Crystal	Symmetry	System	Method	Remark	Result
ZnInGaO4	No. 160	hafnium-on-gallium substitution, ordered host, 1×10²⁰ defects per cm³ in charge state +1, excluding free-carrier scattering	PBEsol (partly with r²SCAN force constants) + T-matrix and Boltzmann transport	the same calculation in r2SCAN missed its lab check on dopants that give free carriers; the real, disordered material conducts heat much less well	⟨τ_ph-def⁻¹⟩ at 1 THz (mass difference only) 0.30 ns⁻¹
zinc-blende ZnSe	No. 216	arsenic-on-selenium substitution, N_defect = 1e20 cm^-3, charge state -1, free-carrier scattering omitted	r²SCAN + T-matrix and Boltzmann transport	this method missed its lab check on dopants that give free carriers; the change in the bonds probably reaches beyond the atoms calculated	⟨τ_ph-def⁻¹⟩ at 0.5 THz (mass difference only) 6.7e-05 ns⁻¹; ⟨τ_ph-def⁻¹⟩ at 1 THz (mass difference only) 0.0014 ns⁻¹; ⟨τ_ph-def⁻¹⟩ at 1.5 THz (mass difference only) 0.011 ns⁻¹; ⟨τ_ph-def⁻¹⟩ at 2 THz (mass difference only) 0.054 ns⁻¹; ⟨τ_ph-def⁻¹⟩ at 3 THz (mass difference only) 0.055 ns⁻¹